Calculated properties

SrHg4As2 (space group R-3m)
functional: HSE06
computed energy band gap: 0.0 eV

Ge3Si2C (space group P3m1), +2% biaxial strain in the (10-10) plane
functional: HSE06
computed energy band gap: 0.0 eV

IrCo3Ti4As4 (space group P-43m)
functional: LDA
computed energy band gap: 1.0 eV

Ba2TiO3H (space group Immm)
functional: PBEsol
computed energy band gap: 0.0 eV

InCu2BSe4 (space group C2)
functional: HSE06
computed energy band gap: 1.8 eV

UCu5 (space group F-43m)
functional: r2SCAN+SOC
computed energy band gap: 0.0 eV
expt.: band gap 0 eV (a metal, no gap)

SeOH2 (space group Pca2_1), pressurized to 4.5 GPa
functional: TASK
computed energy band gap: 2.9 eV

NiPd8Fe2 (space group C2/m)
functional: PBEsol
computed energy band gap: 0.0 eV